Simulation summary

| Crystal | Space group | Case | Functional | Remark | Result |
|---|---|---|---|---|---|
| diamond cubic Si | Fd-3m, cubic | (Se(Si) + Ni(i)) complex, charge +1, spin 1/2, about Cs symmetry, nucleus: Se with 1 Ni at 2.43 Å and 4 Si at 2.46 to 2.68 Å, part of the defect, 2.49 Å from the atom with the most spin | HSE06 | probably depends on the cell's size; the isotropic part lacks core polarization; in a test radical the isotropic part was over 25% off the all-electron value | isotropic ⁷⁷Se hyperfine coupling a 1860 MHz; axial ⁷⁷Se hyperfine coupling b (A∥ = a + 2b) -6.71 MHz |
| amorphous In-Zn oxide (In:Zn = 1:3) | - | O atom (bonded to 4 Zn; 3.48 Å from the defect) at interstitial H (charge +1; as a hydroxyl; nearest metals Zn at 2.2 Å, Zn at 2.5 Å, In at 2.7 Å, In at 2.8 Å and Zn at 2.8 Å) | r2SCAN | not checked against measurements; a learned potential made the glass; without the cell's charged background, about 0.2 eV higher per unit of positive charge; with the core hole its sign may differ | initial-state O 1s binding-energy shift (relative to its element's mean in the defect-free film) 0.08 eV; initial-state O 1s binding-energy shift (relative to the same atom without the defect) 0.11 eV |
| Ge–Ge bond-breaking reaction of N(CH3)4⁺/OH⁻ with Ge(GeH3)2(OH)-GeH3, a cluster model for germanium, in water | - | 3 further explicit waters, etchant at 1 mol/L, its parts already together, direct path with no adduct | LC-ωPBE-D3(BJ)/SMD//B3LYP-D4 | this method missed its lab check | Gibbs energy of the reactant complex relative to the separated reactants (25 °C) 1.6 kJ/mol; Gibbs energy of the intermediate relative to the separated reactants (with the bond broken and a new group on the center, 25 °C) 59.7 kJ/mol; Gibbs energy of the second transition state relative to the separated reactants (H transfer, 25 °C) 80.8 kJ/mol; Gibbs energy of the product complex relative to the separated reactants (25 °C) 9.1 kJ/mol |
| chlorinated rutile TiO2(110), with 2.6 terminal Cl and 2.6 bridging Cl per nm² | - | C atom (bonded to 3 H and O) of intact adsorbed MeOH, coverage 0.87 per nm² | PBEsol ΔSCF on r2SCAN+rVV10 geometries | not checked against measurements | core-level C 1s binding-energy shift (relative to C bonded to 3 H and O in gaseous MeOH) -0.07 eV |
| bare, unpassivated (111) Cu2O | - | surface O atom (bonded to 3 Cu, and to C of the adsorbate; 0.2 Å below the adsorbate-free surface's top heavy atom) beside intact adsorbed hexafluoroacetylacetone (enol), coverage 0.81 per nm² | PBEsol ΔSCF on r2SCAN+rVV10 geometries | its lab check passed, but had no case like this; another termination may be more stable; the surface is metastable, as it has a lower form; includes a rearrangement of the slab; at best metastable, as a reacted form is lower | core-level O 1s binding energy (from the vacuum level of the adsorbate-free surface, calibrated to one measured line) 537.42 eV; core-level O 1s binding-energy shift (relative to the substrate's own line) 1.41 eV |
| bare Si0.5Ge0.5(100), with buckled dimers (p(2×2)) | - | C atom (in CH3; bonded to 3 H, and to Ge of the surface) of reacted InMe3 (split into CH3In (on Ge and Si), CH3 (on Ge) and CH3 (on Si)), coverage 0.82 per nm² | HSE06 ΔSCF on r2SCAN+rVV10 geometries | its lab check passed, but had no case like this; one random arrangement of the alloy; other products may be lower | core-level C 1s binding energy (from the vacuum level of the adsorbate-free surface, calibrated to one measured line) 289.02 eV |
| SrF2(s) | Fm-3m | etch reaction SrF2(s) + 2 HI(g) → SrI2(g) + 2 HF(g) | rev-vdW-DF2//r2SCAN+rVV10 | only r2SCAN+rVV10 has a lab check's verdict | overall reaction energy per atom removed 3.72 eV |
| interstitial N at the coincidence interface of Si-terminated CoSi2(111) with Ti(0001) | - | one solute atom per 0.86 nm², matched at 7:12 surface cells, rotated by 10.9°, Ti strained by -2.2% and -2.2% | RPBE | the same calculation in r2SCAN missed its lab check; an idealized interface, with no sites tried inside the Ti; the partner has distorted; the fracture surfaces are metastable; the interface was relaxed in a higher electronic state; the conductor would break within itself first | Rice-Wang change in the work of separation per solute atom (negative if embrittling) (solute on the CoSi2 fracture surface) 3.60 eV |